Computed values

Crystal; Case; Functional; Net spin on all the N atoms [electrons]; Net spin on all the Si atoms [electrons]; Net spin on all the Tc atoms [electrons]
β-Si₃N₄; Tc substituting for Si (Tc_{Si}), charge 0, spin 1/2, about Cs symmetry; PBEsol on HSE06 geometries; 0.29; 0.05; 0.66